compound, system, method, remark, result
single adsorbed Ru atom on Ru(0001) surface-alloyed with Mn to 25% of the top layer, -, r2SCAN+rVV10, not checked against measurements; the added element's arrangement is assumed, hopping diffusion barrier in the easiest direction 0.900 eV
clean RuAl(110) slab, "O atom (bonded to Al and 2 Ru of the surface) of reacted RuO4 (split into O2Ru (on Al and Ru) and 2 × O (on Al and Ru)), adsorbate coverage of 1.00 per nm²", RPBE ΔSCF on r2SCAN+rVV10 geometries, "its lab check passed, but had no case like this; other products may be lower", "core-level O 1s binding energy (from the Fermi level, calibrated to one measured line) 529.90 eV"
the gas-phase dissociative electron attachment e⁻ + Ti(MeCp)I3 → TiI3 + MeCp⁻, -, ωB97M-V//ωB97X-D3(BJ), not checked against measurements, thermochemical threshold energy at 0 K 1.56 eV
amorphous oxide with a metal composition of In:Ga:Zn = 4:1:1, "O atom (neighbours In at 2.15 Å (which has 5 O), In at 2.18 Å (5 O), Zn at 2.20 Å (5 O), In at 2.34 Å (6 O); 6.32 Å from the defect) at an O vacancy holding one H (charge 0; as H on metal; the missing O was bonded to 3 In and 1 Zn; nearest metals Zn at 1.6 Å, In at 2.1 Å, In at 2.2 Å, In at 3.6 Å and In at 3.6 Å)", HSE06 on r2SCAN geometries, a learned potential made the glass; this form is never the stable one in HSE06, net s spin on the atom (in its PAW sphere) 0.006 electrons; net p spin on the atom (in its PAW sphere) 0.085 electrons
amorphous Ta2O5 surface bearing 4.7 OH groups per nm², "reaction [C2H5O]* + MoCl5 → Cl* + [C2H5O]MoCl4 at a full inhibitor layer of ethanol (bound by EtOH + OH* → C2H5O* + H2O; 4.7 per nm²), less one molecule per cell,, cell footprint 1.27 nm²", rev-vdW-DF2//r2SCAN+rVV10, "not checked against measurements; from a constrained structure, not a true saddle; one patch of a glass that a learned potential made; the slab has a lower form; the top may be a constrained point on the way into the layer", transition-state energy (relative to the separated reactants) -0.30 eV
amorphous SiO2 surface bearing 4.1 OH groups per nm², "reaction [C4H9O3P]H* + Hf(MeCp)2Me(OMe) → [C4H9O3P]Hf(MeCp)2(OMe)* + CH4 (Hf(MeCp)2Me(OMe) = methoxo(methyl)bis(methylcyclopentadienyl)hafnium) at a full inhibitor layer of butylphosphonic acid (bound by BuPO3H2 + OH* → PC4H10O3* + H2O; 3.4 per nm²), at a gas pressure of 10 Pa, in a 1.45 nm² simulation cell", transition-state theory on r2SCAN+rVV10, "not checked against measurements; a spectator ligand has slipped on or left its metal; from a constrained structure, not a true saddle; one patch of a glass that a learned potential made; the slab has a lower form; the top may be a constrained point on the way into the layer; with estimated vibrations", log10 of the reverse rate constant in s⁻¹ (250 °C) -12.4
V grown pseudomorphically on the clean TaC(100) surface, 2 ML film, r2SCAN+rVV10, -, work function 3.84 eV; shortest distance from the first layer to substrate C 1.99 Å; Bader charge per atom of the first layer 0.32 e; magnitude of the top layer's Hirshfeld spin moment per atom 0.99 μB; top layer's d-band centre relative to the Fermi level 0.75 eV
polar orthorhombic (Pca21) Hf0.5Zr0.5O2 with Al on 6.25% of the cation sites and compensating vacancies on 1.56% of the O sites, "(111) film at +1% biaxial strain, one quasi-random Hf15Zr15Al2O63 cell, single domain, axis 1 the long one and 3 along the polarization as counted from fluorite", r2SCAN+rVV10, not checked against measurements, elastic constant C44 72 GPa; elastic constant C55 54 GPa; elastic constant C66 95 GPa
dissociative ionization of gaseous BCl3(OH2) to BCl3⁺ + H2O + 2e⁻ by electron impact, -, r2SCAN-D4//ωB97X-D3(BJ), not checked against measurements, thermochemical threshold energy at 0 K 11.34 eV
glassy TiO2, "reaction Ti-O + HF → Ti-F + H-O of one molecule with one Ti-O bond, site selected for a low-lying product state, Ti–O distance 1.79 Å, first shell of 5 O for the attacked Ti and 2 Ti for the leaving O, Ti–O–Ti = 138°", r2SCAN on r2SCAN+rVV10 geometries, the same calculation in r2SCAN+rVV10 missed its lab check on reaction energies; a learned potential made the glass; other bonds change too; the search is unsure in glasses with a metal; the attacked bond doesn't fully break, "reaction energy (from the free gas and the empty glass, negative if favourable) -1.15 eV"
the gas-phase reaction Ru(nacnac)2 → Ru(nacnac) + nacnac, "nacnac: N,N'-dimethyl-2,4-pentanediiminato", PBE0-D3(BJ), not checked against measurements; a ground state's spin is unsure, bond dissociation enthalpy at 298 K 416.7 kJ/mol; reaction entropy at 298 K and 1 bar 243 J/(mol K)
"hydroxylated monoclinic HfO2(-111), with 2.3 terminal OH and 2.3 bridging OH per nm²", "gain peak (mostly the symmetric C-O stretch of O bonded to C and Hf) in the infrared difference spectrum (after less before, reacting groups only, field normal to the surface, 20 cm-1 line width) of the step OH* + CF3COOH → O2CCF3* + H2O, 1.3 nm² cell", r2SCAN+rVV10, not checked against measurements; the product may have lower forms, "infrared intensity gained (per cell, as that of one line of the same height) 37 km/mol"
elementary step Mo(C6H6)(CO)3* → Mo(C6H6)(CO)2* + CO* on Mo(110) at an O precoverage of 11.4 nm⁻², 1.75 nm² of surface per periodic cell, RPBE//rev-vdW-DF2, "the layer has a lower arrangement that the search missed; the layer rearranges into a higher form than its reference, and a lower one may exist", energy of the transition state relative to the gas-phase reactant 1.67 eV
beta-trisilicon tetranitride, "substitutional bismuth impurity at the silicon site (Bi_{Si}), total spin moment of 0 μB in the +1 charge state and 1 μB in the 0 charge state", HSE06, one charge is never the lowest (negative U), transition level above valence band (+1/0) 2.16 eV; transition level below conduction band (+1/0) 3.60 eV
non-crystalline InGaZnO4, "H atom (of a hydroxyl; nearest O at 0.967 and 2.44 Å; its O has Zn at 1.98 Å (which has 5 O), Zn at 2.14 Å (5 O), In at 2.36 Å (6 O)) at interstitial H (charge -1; as a hydroxyl; nearest metals Zn at 2.5 Å, Zn at 2.5 Å, Ga at 2.7 Å, In at 2.9 Å and Ga at 3.0 Å)", LAK on r2SCAN geometries, "such values missed their lab check, which had only other elements; a learned potential made the glass; it may ionize in a larger cell; metals trap two of the electrons, and in HSE06 such forms are almost never as stable as charge +1", quadrupole coupling C_Q of ²H 0.302 MHz; field-gradient asymmetry η 0.03
the gas-phase dissociative electron attachment e⁻ + InHBr2 → InBr2 + H⁻, -, ωB97M-V//ωB97X-D3(BJ), not checked against measurements, thermochemical threshold energy at 0 K 2.05 eV
gas-phase dissociative electron attachment e⁻ + InH2(NMe2) → InH2 + NMe2⁻, -, PBE0-D3(BJ)//ωB97X-D3(BJ), not checked against measurements, thermochemical threshold energy at 0 K 2.16 eV
"La-substituted Al0.67Sc0.33N in the layered hexagonal phase, kept flat, with La at 8.33% cation-site occupancy", "lattice-matched in plane to wurtzite (0001), biaxially strained by 0%, one SQS supercell (Al28Sc16La4N48)", r2SCAN+rVV10, not checked against measurements, energy relative to the wurtzite film 306.1 meV per formula unit
"Si(100)-(2×1), with one OH and one H on each dimer, and every OH on the same side of the row", "surface Si atom (bonded to 2 Si, and to N and F of the adsorbate; 2.9 Å below the adsorbate-free surface's top heavy atom) beside reacted NF3 (split into N (on Si) and 3 × F (on Si)), coverage 0.85 per nm²", PBEsol ΔSCF on r2SCAN+rVV10 geometries, other products may be lower, "core-level Si 2p3/2 binding energy (from the vacuum level of the adsorbate-free surface, calibrated to one measured line) 105.70 eV; core-level Si 2p3/2 binding-energy shift (relative to the substrate's own line) 1.99 eV"
oxygen vacancy near the a-HfO2/a-In3GaZn2O8 interface, "at a depth of 2.0 Å in amorphous HfO2 from interface 1, with 2 Hf and 1 Zn nearest neighbors", HSE06, one site in one model; the carrier is trapped on other atoms nearby; this method missed its lab check, isotropic In-115 hyperfine coupling of the atom with the most spin (charge state +1) 4739.3 MHz
MoO2(HBr)(NH2)Br* dissociation to MoO2(NH2)Br* + HBr* on β-Mo2N(001) (Mo/N termination), -, harmonic transition-state theory on RPBE//rev-vdW-DF2, "the barrier may be far too high, as the path may not begin at the reactant's lowest pose; no saddle, as the path falls straight to the products", "log10 of the forward rate constant in s⁻¹ (200 °C) -19.1; log10 of the forward rate constant in s⁻¹ (300 °C) -13.6; log10 of the forward rate constant in s⁻¹ (400 °C) -9.8; log10 of the backward rate constant in s⁻¹ (300 °C, per site at unit coverages) -13.7"
amorphous In-Ga-Zn oxide (In:Ga:Zn = 4:2:3), "O atom (bonded to 1 In, 1 Ga and 1 Zn at 1.85 to 2.14 Å), defect-free, quenched sample 3", r2SCAN, such values missed their lab check; a learned potential made the glass, quadrupole coupling C_Q of ¹⁷O 4.53 MHz; field-gradient asymmetry η 0.20
3C-SiC (F-43m) with P on 3.7% of the Si sites (1.8×10²¹ cm⁻³), "periodic array of neutral dopants, at the undoped r2SCAN lattice, no spin-orbit coupling", TASK on r2SCAN geometries, the same calculation in HSE06 missed its lab check, optical effective mass (undoped host with as many electrons in rigid bands) 0.356 m_e; unscreened plasma energy (undoped host with as many electrons in rigid bands) 2.63 eV
reaction [TaF(OH)4(H2O)](aq) ⇌ [TaF(OH)5]⁻(aq) + H⁺(aq), -, LC-ωPBE-D3(BJ)/SMD//B3LYP-D4 with no outer waters and a literature proton hydration energy, the same calculation in ωB97M-V/SMD missed its lab check; the method's mean absolute error on like measurements is 4.1 log units, pKa at 25 °C 6.2